Simulation summary

With DFT (r2SCAN), we obtain for Pd2TaGa [No. 123] a per-atom electron population of the occupied Pd(4d) states of 9.2, a centre of gravity of the occupied Pd 4d states with respect to the Fermi energy of -4.05 eV, a per-atom electron population of the occupied Ta(5d) states of 3.9, a centre of gravity of the occupied Ta 5d states with respect to the Fermi energy of -2.44 eV, a per-atom electron population of the occupied Ga(4s) states of 1.0 and a centre of gravity of the occupied Ga 4s states with respect to the Fermi energy of -7.74 eV.
Calculations on Na3Cd2Cl7 [No. 36] with DFT (r2SCAN) yield a per-atom electron population of the occupied Cd(4d) states of 10, a centroid of the occupied Cd 4d PDOS (E_VBM = 0) of -6.43 eV, a per-atom electron population of the occupied Cl(3p) states of 5.7 and a centroid of the occupied Cl 3p PDOS (E_VBM = 0) of -1.13 eV.
Calculations on AuAsO2 [No. 5] with r²SCAN+rVV10 yield a per-atom electron population of the occupied O(2p) states of 4.8 and a centroid of the occupied O 2p PDOS (E_VBM = 0) of -4.49 eV.
Calculations on Nb2VGa2 [No. 127] with DFT (r2SCAN) yield a per-atom electron population of the occupied Ga(4p) states of 2.3 and a centre of gravity of the occupied Ga 4p states with respect to the Fermi energy of -2.80 eV.
Calculations on C4H14F4N2O2V [No. 2] with r²SCAN+rVV10 yield a per-atom electron population of the occupied N(2p) states of 3.1, a centroid of the occupied N 2p PDOS (E_VBM = 0) of -8.31 eV, a per-atom electron population of the occupied H(1s) states of 0.5, a centroid of the occupied H 1s PDOS (E_VBM = 0) of -7.23 eV, a per-atom electron population of the occupied V(3d) states of 2.9 and a centroid of the occupied V 3d PDOS (E_VBM = 0) of -3.77 eV.
Calculations on Ca3Cu8Zn [No. 160] with DFT (r2SCAN) yield a per-atom electron population of the occupied Cu(3d) states of 9.8, a centre of gravity of the occupied Cu 3d states with respect to the Fermi energy of -3.18 eV, a per-atom electron population of the occupied Zn(3d) states of 10 and a centre of gravity of the occupied Zn 3d states with respect to the Fermi energy of -7.33 eV.
With DFT (r2SCAN), we obtain for Bi6NbO12 [No. 148] a per-atom electron population of the occupied Bi(6s) states of 1.7, a centre of gravity of the occupied Bi 6s states with respect to the Fermi energy of -7.97 eV, a per-atom electron population of the occupied Bi(6p) states of 1.3, a centre of gravity of the occupied Bi 6p states with respect to the Fermi energy of -3.57 eV, a per-atom electron population of the occupied Nb(4d) states of 2.5 and a centre of gravity of the occupied Nb 4d states with respect to the Fermi energy of -3.69 eV.
With DFT (r2SCAN), we obtain for MgZr4Co2In4 [No. 10] a per-atom electron population of the occupied In(5p) states of 2.4 and a centre of gravity of the occupied In 5p states with respect to the Fermi energy of -2.61 eV.